Simulation summary

According to a mean-field microkinetic model on r²SCAN+rVV10//rev-vdW-DF2 (worse than guessing on published processes), thermal-mode ALD Ir on Ir(111) (precursor: Ir(CH2CHCH2)(CO)3, co-reactant: N2H4) (doses: 10 Pa for 2 s then 100 Pa for 10 s, with 5 s purges) (remark: this model missed its lab check; the model has no sink for the precursor's carbon, so any that stays limits growth; near this end, growth that counts as self-limited may still rise with the dose) has a lowest temperature of the ALD window (scanned from 50 to 400 °C) of 250 °C.
According to a mean-field microkinetic model on optB88-vdW//rev-vdW-DF2 (worse than guessing on published processes), thermal ALD of nickel on a Ni(111) surface from Ni(tmeda)Cl2 (tmeda = N,N,N',N'-tetramethylethylenediamine) followed by NH3 (doses: 10 Pa for 2 s then 100 Pa for 10 s, with 5 s purges, tmeda: tetramethylethylenediamine) (remark: this model missed its lab check; depends on steps whose barriers are unknown; the model has no sink for the precursor's carbon, so any that stays limits growth; saturation is unsure, as dense layers rebuild the surface) has a lowest temperature of the ALD window (scanned from 50 to 400 °C) of 300 °C.
At the level of a mean-field microkinetic model on rev-vdW-DF2 (worse than guessing on published processes), thermal atomic layer deposition of W on W(110) using WF6, HI and H2, pulsed in that order (doses: 10 Pa for 2 s then 100 Pa for 10 s then 100 Pa for 10 s, with 5 s purges) (remark: this model missed its lab check; rests on which adsorbates are assumed to crowd each other; by-products leave only because the model's crowding weakens their binding) shows a lowest temperature of the ALD window (scanned from 50 to 400 °C) of 225 °C and a highest temperature of the ALD window (scanned from 50 to 400 °C) of 400 °C.